Simulation summary

With r²SCAN+rVV10//rev-vdW-DF2, we obtain for the reaction CO* → C* + O* on Al/Co-terminated CoAl(110) precovered with 6.6 O per nm² (0.91 nm² surface supercell) (remark: the same calculation in rev-vdW-DF2 missed its lab check on clean surfaces' barriers; the energy of spin polarization is rev-vdW-DF2's; the slab's lower magnetic state isn't used) a reverse barrier height, Eb,rev, from products at infinite separation on the surface of 1.79 eV and a change in transition-state energy from the clean surface, with both energies relative to the gas of -0.44 eV.
With DFT-PBEsol, we obtain for the band of the bend of CH bonded to two C and Hf (the 5th highest in wavenumber of 6 such; 2 modes per cell) at the reacting site after the step O-H* + (O)2Hf(C5H5)(NMe2)* → (O)3Hf(C5H5)* + HNMe2 (earlier: HfCp(NMe2)3 binds at O-H and loses NMe2 as HNMe2, then the grafted group loses NMe2 as HNMe2 to another O-H) on amorphous SiO2 with 4.1 OH per nm² (1.5 nm² cell) (remark: such values missed their lab check in r2SCAN+rVV10; one small patch, and a learned potential made the glass; the product may have lower forms) a harmonic freq. (intensity-weighted avg.) of 892 cm^-1.
With ωB97M-V/SMD//B3LYP-D4, we obtain for the third transition state in the aqueous cleavage of the Ge-O bond of Ge(OH)3-OSiH3 (a cluster model of SiGe's oxide) by H3PO4 (2 further explicit waters, etchant at 1 mol/L, associative path; at this point: Ge-O breaks) a Ge–O(leaving group) Wiberg bond index of 0.17, an IAO-derived charge of the germanium center of 1.77 e and a leaving O atom charge (IAO) of -0.87 e.
With r²SCAN with half a core hole, we obtain for an O atom (neighbours Ga at 1.85 Å (which has 5 O), Ga at 2.02 Å (5 O), In at 2.09 Å (6 O)) in amorphous InGaZnO_x (In/Ga/Zn molar ratio 2/3/1) (quenched, defect-free, sample ID 2, 1 eV broadening applied, energy calibrant: measured ZnO peak) (remark: not checked against measurements; a learned potential made the glass) an O K-edge XANES peak height (absolute cross section, peak 1 of 4) of 0.99 Mb, an O K-edge XANES peak height (absolute cross section, 2nd of 4 peaks) of 0.76 Mb, an oxygen K-edge X-ray absorption cross section at peak 3 of 4 of 1.15 Mb and a cross section at the 4th of 4 maxima in the O K-edge XANES of 0.61 Mb.
With LC-ωPBE-D3(BJ)/SMD//B3LYP-D4, we obtain for the Hf–O scission reaction between H3PO4 and a water-solvated hafnium silicate cluster (HfF3-OSi(OH)3) (pathway with the entering group first bound to the metal, at 1 M etchant with 3 more explicit waters) (remark: this method missed its lab check; the metal has fewer neighbors than in many solids, so may react far more easily than its film; the metal may hold too few waters; ωB97M-V's barriers on metals are below measured ones; forms with a further bridge, which can be much lower, were left out) a maximum Gibbs energy rise from the reactants or any minimum to a later transition state at 25 °C of 42.0 kJ/mol and a log10 of the Eyring rate constant per bond (s⁻¹) at 25 °C and 1 M etchant of 5.4.
Calculations on Se replacing N in wurtzite AlN in P63mc (charge 0, spin 1/2, about Cs symmetry, nucleus: Se with 4 Al at 2.28 to 2.36 Å, part of the defect, 2.36 Å from the atom with the most spin) with DD-PBE0 on HSE06 geometries yield a Voronoi atomic spin population ρ of 0.000 electrons.
With rev-vdW-DF2, we obtain for SiH3SiH2SiH2 adsorbed on Co/Si-terminated CoSi(100) precovered with 3.4 CO per nm² (1.17 nm² cell) (remark: this method missed its lab check on clean surfaces; an adsorbate has partly split; an adsorbed state may be short-lived) a ΔE_ads relative to the clean surface (positive = weaker adsorption) of 0.65 eV.
Calculations on a Zn atom (bonded to 4 O; 3.19 Å from the defect) at an O vacancy (charge +2; the missing O was bonded to 3 In and 1 Zn; nearest metals In at 2.2 Å, Zn at 2.2 Å, In at 2.5 Å, In at 2.5 Å and Zn at 3.2 Å) in a-InZnO (In:Zn = 1:2) with DFT-r2SCAN (remark: such values missed their lab check; a learned potential made the glass; includes a lasting rearrangement of the glass) yield an electric quadrupole interaction constant C_Q(⁶⁷Zn) of -19.1 MHz and an EFG asymmetry parameter η of 0.40.